Computed values

1. amorphous InGaZnO4 (a-InGaZnO4), O atom (bonded to 2 In and 1 Ga; 2.82 Å from the defect) at an O vacancy holding one H (charge +1; as H on metal; the missing O was bonded to 2 Ga and 1 Zn; nearest metals Ga at 1.8 Å, Zn at 1.8 Å, Ga at 2.9 Å, Zn at 3.8 Å and Ga at 3.9 Å): r²SCAN (remark: not checked against measurements; a learned potential made the glass; without the cell's charged background, about 0.2 eV higher per unit of positive charge; with the core hole its sign may differ) O 1s XPS binding energy shift (initial-state approximation) referenced to the mean of all O sites in the defect-free film 0.00 eV, O 1s binding energy shift without final-state effects, relative to the same atom in the absence of the defect 0.12 eV